Calculated properties

Within HSEsol, the magnesium cadmium selenide MgCd2Se3 in Cmc2_1 is found to have a calculated electronic band gap of 2.07 eV. Ag2Cu3NiSn2 in Pm was studied in PET-OMat-S (machine-learned potential), where its compression modulus equals 96 GPa.